| Formula | Method | Remark | Result |
|---|---|---|---|
| CH₃C(CH₂)N(a) → CH₃C(CH)N(a) + H(a) on the Mo(110) facet | harmonic transition-state theory on r2SCAN+rVV10//rev-vdW-DF2 | the same calculation in rev-vdW-DF2 missed its lab check on barriers | log10 of the forward rate constant in s⁻¹ (200 °C) 9.3; log10 of the forward rate constant in s⁻¹ (300 °C) 10.0; log10 of the forward rate constant in s⁻¹ (400 °C) 10.5; log10 of the backward rate constant in s⁻¹ (300 °C, per site at unit coverages) 4.8 |
| SiH₂OH_ads → SiHOH_ads + H_ads on silicon-terminated Mo₃Si(110) | harmonic transition-state theory on r2SCAN+rVV10//rev-vdW-DF2 | the same calculation in rev-vdW-DF2 missed its lab check on barriers | log10 of the forward rate constant in s⁻¹ (200 °C) 11.5; log10 of the forward rate constant in s⁻¹ (300 °C) 11.8; log10 of the forward rate constant in s⁻¹ (400 °C) 12.0 |